Simulation summary

1. rhombohedral CrHfN7Ti5 (space group R3m): BEEF-vdW (remark: doubtful: it includes the strain energy of another functional's geometry) formation energy -1.46 eV/atom
2. orthorhombic FePb4RhTm (space group Pnma): GGA-PBE formation energy -0.03 eV/atom
3. Zr2Ti5C3N4 (space group R3m): AM05 (remark: doubtful: it includes the strain energy of another functional's geometry) formation energy -1.55 eV/atom
4. AgLi2AsTe4 (space group I-42m): GGA-PBEsol formation energy -0.25 eV/atom
5. tetragonal Hg5LaSr4 (space group P4/mmm): GGA-PBEsol formation energy -0.58 eV/atom
6. orthorhombic AlRe5 (space group Cmmm): HSE (remark: doubtful: it includes the strain energy of another functional's geometry) formation energy 0.05 eV/atom
7. cubic RhTeV (space group F-43m): SevenNet-l3i5 (machine-learned potential) formation energy -0.25 eV/atom
8. monoclinic AgCdKS2 (space group P2/c): GGA-PBEsol formation energy -0.65 eV/atom